Formula & Case & Method & Remark & Decadic logarithm of the uptake rate ratio r(Mo(110))/r(SiO$_2$) at 350 °C \\
\hline
bare Mo(110) vs. a-SiO$_2$ (4.1 OH/nm²) & initial uptake of bis(cyclopentadienyl)dihydridomolybdenum after the inhibitor acetylacetone (enol) (100 Pa; a layer with a one-molecule gap in each cell wherever it stays), precursor pressure of 10 Pa & transition-state theory on optB88-vdW//r2SCAN+rVV10 (no better than guessing on published processes) & r2SCAN+rVV10 missed its lab check on sticking probabilities; first steps on ideal surfaces, not a film's selectivity; one patch of a glass that a learned potential made; the slab has a lower form; this approach missed its lab check on selectivity; uptake on Mo(110) may be too high; uptake on SiO2 may be too high & -10.8 \\